Computed values

α-Al2O3 in R-3c, No. 167, point defect Be(Al), charge +1, C1 but nearly C3 symmetry; PBEsol at r2SCAN's lattice; ⟨d(Be–O)⟩ over 3 O neighbors of the defect Be 1.593 angstrom